First-principles data

Compound	Symmetry	Case	Functional	Remark	Result
ordered GaTe0.5Se0.5	#12	sheet, 1 layer	MS0	-	ionization energy 5.70 eV
Al2 As1 In4 N5	#8	neutral missing aluminum atom (4-fold site), 36-atom cell, from the pure elements	DFT-LDA	doubtful: it includes the strain energy of another functional's geometry	defect formation enthalpy ΔH_f 6.66 eV
YScCu2O4	P-3m1	Zn substituting for Cu, 1 in 8	r2SCAN meta-GGA	-	total magnetic moment per cell 0.947 Bohr magnetons; largest single-site spin moment (m_max) 0.174 Bohr magnetons
B20 FeSi	-	ruthenium dopant on a silicon site, 1 in 16	r²SCAN+rVV10	doubtful: the cells may be in different spin or electronic states, so their differences needn't come from the stated change	substitution energy 1.96 eV
S2 Te1 Zn3(10-10) surface	#186	3.4 Å film	r2SCAN meta-GGA	-	ionization energy 4.99 eV
tungsten titanium silicide (W3Ti5Si8)	#25	neutral missing silicon atom (site 3 of 4), 32-atom cell	HSE06 hybrid DFT	-	D(E) averaged from about 0.4 eV below to about 0.4 eV above E_F 0.423 states/eV per atom
Ni-Al compound Ni3Al	#59	(001) face, 8.6 Å film	DFT (PBEsol)	-	D(E) averaged from about 0.2 eV below to about 0.2 eV above E_F 1.288 states/eV per atom
Ge1 Sb2 Te4	#160	lead dopant on a germanium site, 1 in 4	r2SCAN meta-GGA	-	calculated largest energy gap near the Fermi level 0.229 eV; calculated occupied-unoccupied gap 0.229 eV
Cu1 Mg3 Rh1 Y3 Zn1	#143	-	r²SCAN+SOC	-	D(E) averaged from about 0.4 eV below to about 0.4 eV above E_F 0.742 states/eV per atom
Ti3Cu2O	P4132	(001) surface, 5.0 Å film	DFT (PBEsol)	-	work function 3.93 eV
Pt-Zn-Ga compound Pt2ZnGa2	#127	(100) face, 6.9 Å film	HISS	doubtful: it includes the strain energy of another functional's geometry	surface energy 1.67 J/m^2
Mg-Hf compound Mg3Hf2	#166	-	DFT (PBEsol)	-	C33 127.2 GPa; C44 19.12 GPa; Poisson's ratio (Voigt–Reuss–Hill average) 0.310; longitudinal wave speed c_L in a polycrystal 3.834 km/s; polycrystalline transverse sound velocity 2.012 km/s; elastic Debye temperature θ_D 238.4 K
sodium palladium oxide (Na2PdO3)	#12	neutral lithium interstitial defect, 36-atom cell, from the pure elements	PET-OMat-S (machine-learned potential)	-	defect formation enthalpy ΔH_f -0.45 eV
Mg3RhPd2Ga3	P-62m	neutral Rh-on-Ga antisite, 27-atom cell	HSE06 hybrid DFT	-	D(E) averaged from about 0.4 eV below to about 0.4 eV above E_F 0.337 states/eV per atom
zirconium palladium bismuth antimonide (Zr4Pd2Bi5Sb)	#42	-	DFT (PBEsol)	-	formation enthalpy -0.42 eV per atom
Ca3 Cu1 N2 S1	#123	-	r2SCAN meta-GGA	-	cell length a 3.726 Å; cell parameter along the c axis 8.999 Å; crystallographic density D_x 3.240 g/cm³; average nearest-neighbor distance 2.274 Å; mean S–neighbor distance (6 nearest neighbors) 2.654 Å
Ta2RuCoNi4	Cmmm	-	r²SCAN+rVV10	-	volume per atom 12.3 A^3/atom
Cd3 S4 Se2 Zn3	#5	-	r2SCAN meta-GGA	-	volume per atom 23.4 A^3/atom
yttrium ruthenium rhodium carbide (YRuRh2C)	#65	silver dopant on a rhodium site, 1 in 12	HSE06 hybrid DFT	doubtful: it includes the strain energy of another functional's geometry	substitution energy 1.74 eV
Cu-Zn compound Cu3Zn	#12	neutral antisite copper on the zinc sublattice, 32-atom cell, Zn-rich	SG4	doubtful: it includes the strain energy of another functional's geometry	defect formation enthalpy ΔH_f 0.43 eV
lanthanum silver arsenide (La2AgAs)	#63	(001) face, 8.8 Å film	HSE06 hybrid DFT	-	work function 2.94 eV
fergusonite LaNbO4(110) surface	-	9.8 Å film	r2SCAN meta-GGA	-	ionization energy 5.29 eV
strontium ruthenium carbide (Sr3RuC4)	#12	-	PET-OMat-S (machine-learned potential)	-	frequency of the lowest Γ-point optical mode (negative values denote imaginary frequencies) 72.08 cm^-1
Pd-Ag compound Pd4Ag5	#139	(001) face, 7.9 Å film	SOGGA	-	work function 4.75 eV
Ca-Mg-Cu compound CaMgCu	#189	-	DFT (PBEsol)	-	D(E) averaged from about 0.2 eV below to about 0.2 eV above E_F 0.607 states/eV per atom
Ti2TlC MAX phase	-	-	HSE06 hybrid DFT	-	D(E) averaged from about 0.4 eV below to about 0.4 eV above E_F 0.246 states/eV per atom
V3CoNi2Si3	P3m1	neutral Ni vacancy (next to 1 Si and 7 V), 36-atom cell	r2SCAN meta-GGA	-	D(E) averaged from about 0.4 eV below to about 0.4 eV above E_F 0.624 states/eV per atom; near-E_F spin polarization -6.48 %; total magnetic moment per cell 9.712 Bohr magnetons; largest single-site spin moment (m_max) 1.687 Bohr magnetons
Au1 Br2 Cl2 Na5	#12	-	HSE06 hybrid DFT	-	volume per atom 25.4 A^3/atom
Ru-Ir-Ni compound Ru5Ir2Ni3	#156	-	vdW-DF2	-	D(E) averaged from about 0.4 eV below to about 0.4 eV above E_F 1.171 states/eV per atom; near-E_F spin polarization -17.47 %; largest single-site spin moment (m_max) 0.546 Bohr magnetons
Pd-Au-In compound PdAu3In	#15	mercury dopant on an indium site, 1 in 6	HSE06 hybrid DFT	-	D(E) averaged from about 0.4 eV below to about 0.4 eV above E_F 0.236 states/eV per atom
ordered Zr0.5Ti0.5O2	#109	neutral missing zirconium atom, 36-atom cell	vdW-DF-C09	doubtful: the moment doesn't fit the electron count, so bands are partly filled on this k-mesh	total magnetic moment per cell 3.774 Bohr magnetons; largest single-site spin moment (m_max) 0.874 Bohr magnetons
Sc-Ti-Ir compound Sc4TiIr5	#123	-	r²SCAN+D3(BJ)	doubtful	D(E) averaged from about 0.2 eV below to about 0.2 eV above E_F 0.402 states/eV per atom